First-principles data

HSE06 predicts that Sc23GaAl40O96 (space group C222, No. 21) has a calculated bandgap of 5.78 eV. HSE06 predicts that HgN3 (space group P21/c) has a calculated bandgap of 3.13 eV.